Si (Fd-3m), 1/2[1-10](111) slip, in the shuffle set, under 3% tensile strain along the plane's normal, counting the work against that constant stress | HSE06 on r2SCAN geometries (remark: not checked against measurements) | unstable stacking energy, atoms relaxed only perpendicular to the fault plane 1953 mJ/m²
gas-phase dissociative ionization e⁻ + IrCp(NCMe) → IrCp + MeCN⁺ + 2 e⁻, NCMe: acetonitrile | PBE0-D3(BJ)//ωB97X-D3(BJ) (remark: not checked against measurements) | thermodynamic threshold (T = 0 K) 13.69 eV
amorphous Ga-Zn oxide (Ga:Zn = 1:2), O atom (bonded to 1 Ga and 3 Zn; 3.58 Å from the defect) at an O vacancy holding one H (charge +1; as H on metal; the missing O was bonded to 4 Zn; nearest metals Zn at 1.8 Å, Zn at 2.0 Å, Zn at 2.5 Å, Zn at 3.0 Å and Ga at 3.0 Å) | HSE06 on r2SCAN geometries (remark: such values missed their lab check; a learned potential made the glass) | ¹⁷O quadrupolar coupling constant C_Q -3.14 MHz
amorphous Si2N2O surface model with NH2, OH and NH groups at respective areal densities of 1.7, 3.4 and 3.4 nm⁻², reaction O-H* + Ge2H6 → O-GeH2(GeH3)* + H2, 1.18 nm² cell | HSE06-D3(BJ)//r2SCAN+rVV10 (remark: not checked against measurements; its edge-sharing tetrahedra may be unusually reactive; one patch of a glass that a learned potential made; the slab has a lower form) | ΔE_rxn (separated reactants → adsorbed products) -0.36 eV | reaction energy including product desorption, relative to the separated reactants -0.29 eV | E(separated products) − E(separated reactants), with the surface annealed -0.37 eV | desorption energy of the gaseous by-product 0.07 eV
As-substituted 2H-MoSe2 (P63/mmc, 6.25% of the Se sublattice, 2.0×10²¹ dopants/cm³), bulk layered crystal, periodic array of neutral dopants, at the undoped r2SCAN+rVV10 lattice, no spin-orbit coupling | LAK on r2SCAN+rVV10 geometries (remark: not checked against measurements) | Fermi level penetration into the valence band (rigid bands of the pure host, same hole density) 0.464 eV | rigid-band density of states at the Fermi level of the undoped host at the same hole concentration 1.3e+22 per eV per cm³
W(CO)6 adsorbed at the bare (100) facet of MgO, coverage 0.71 per nm², intact | HSE06-D3//r2SCAN+rVV10 (remark: not checked against measurements) | adsorption energy (negative if bound) -0.89 eV
amorphous Al2O3 with 7.2 OH per nm², reaction MoF6 → MoF5* + F* at a full inhibitor layer of (dimethylamino)trimethylsilane (bound by SiMe3(NMe2) + H* → SiC3H9* + C2H7N; 2.7 per nm²), 1.11 nm² cell, gas at 10 Pa | transition-state theory on HSE06-D3(BJ)//r2SCAN+rVV10 (remark: not checked against measurements; one patch of a glass that a learned potential made; the slab has a lower form; with estimated vibrations) | log10 of the net rate per site in s⁻¹ at 250 °C, ignoring competing reactions -20.9 | log10 of the net rate per site in s⁻¹ at 400 °C, ignoring competing reactions -16.5 | log10 of the net rate per site in s⁻¹ at 550 °C, ignoring competing reactions -13.9
amorphous HfO2 surface at a coverage of 6.7 OH per nm², surface Hf atom (bonded to 6 O, and to N of the adsorbate; 3.3 Å below the adsorbate-free surface's top heavy atom) beside intact adsorbed NF3, coverage 0.84 per nm² | PBEsol ΔSCF on r2SCAN+rVV10 geometries (remark: its lab check passed, but had no case like this; one small patch, and a learned potential made the glass; less sure for a transition metal in a compound) | Hf 4f7/2 binding energy shift relative to the substrate peak 0.25 eV